Computed values

- Ga4AlPSb4 in Imm2, No. 44, V_Ga[0] center (site 1 of 4), 30-atom cell: PBEsol calculated E_LUMO − E_HOMO 0.000 eV
- HfPtSi in Pnma, Ga substituting for Si, 1 in 8: HSE06 calculated E_LUMO − E_HOMO 0.000 eV
- NaCaCoH6 in F-43m, No. 216, V_Na[0] center, 36-atom cell: SCAN0 calculated E_LUMO − E_HOMO 3.706 eV, net spin magnetization integrated over the cell 1 μ_B, maximum spin magnetic moment on a single atom 0.285 μ_B
- Cd7Se5Te2 in R3m, neutral Cd-on-Te antisite (site 2 of 2), 42-atom cell: AM05 calculated E_LUMO − E_HOMO 0.173 eV